Computed values

quartz (SiO2) (P3221) (+1.5% [0001] uniaxial strain, lateral dimensions fixed) was studied in r²SCAN, where its energy difference ΔE with respect to the unstrained lattice equals 0.928 meV/atom and its uniaxial tensile stress (negative in compression) equals 1.551 GPa.
Within BLYP, zinc-blende CdSe (biaxial ε∥ = -3%, (110) plane) is found to have an energy difference ΔE with respect to the unstrained lattice of 12.25 meV/atom and a mean biaxial stress (tension positive) of -2.103 GPa.
Within r²SCAN, K3CsH4 (I4/mmm) (+2.4% (001) biaxial strain, out-of-plane dimension fixed) is found to have an energy difference ΔE with respect to the unstrained lattice of 2.800 meV/atom and a mean biaxial stress (tension positive) of 0.685 GPa.
SnGeO4 (I-4m2) (-1.6% biaxial strain in the (001) plane) was studied in optB86b-vdW, where its energy difference ΔE with respect to the unstrained lattice equals 5.097 meV/atom and its mean biaxial stress (tension positive) equals -3.961 GPa.
antiperovskite Sr3PbO (Pm-3m) (-2% biaxial strain in the (110) plane) was studied in vdW-DF2, where its energy difference ΔE with respect to the unstrained lattice equals 7.445 meV/atom and its mean biaxial stress (tension positive) equals -2.040 GPa.
Within PET-MAD-S 1.6 (machine-learned potential), SnGe3Si6 (Imm2) (biaxial ε∥ = -3%, (100) plane) is found to have an energy difference ΔE with respect to the unstrained lattice of 20.17 meV/atom and a mean biaxial stress (tension positive) of -5.037 GPa.
half-Heusler CoTiSb (biaxial ε∥ = +2.4%, (001) plane) was studied in r²SCAN, where its energy difference ΔE with respect to the unstrained lattice equals 18.18 meV/atom and its mean biaxial stress (tension positive) equals 7.051 GPa.
Within GGA-PBEsol, Pb5S2Se2Te (R3m) (-2% [0001] uniaxial strain) is found to have an energy difference ΔE with respect to the unstrained lattice of 1.630 meV/atom and a uniaxial tensile stress (negative in compression) of -0.907 GPa.
CaBa4Se5 (R-3m) ([0001], [1-100] shear strain component = +1.12%) was studied in GGA-PBEsol, where its energy difference ΔE with respect to the unstrained lattice equals 0.430 meV/atom and its shear stress component equals 0.374 GPa.
ZnCdSSe (Pmm2) (+2.4% (001) biaxial strain, out-of-plane dimension fixed) was studied in GGA-PBEsol, where its energy difference ΔE with respect to the unstrained lattice equals 9.674 meV/atom and its mean biaxial stress (tension positive) equals 2.896 GPa.
Within PET-OMat-S (machine-learned potential), Al2PAs (Pmc21) (+1% uniaxial strain along [100]) is found to have an energy difference ΔE with respect to the unstrained lattice of 0.774 meV/atom and a uniaxial tensile stress (negative in compression) of 1.117 GPa.
Cu2CdSiSe4 (Pmn21) (-1% uniaxial strain along [100]) was studied in GGA-PBEsol, where its energy difference ΔE with respect to the unstrained lattice equals 0.489 meV/atom and its uniaxial tensile stress (negative in compression) equals -0.707 GPa.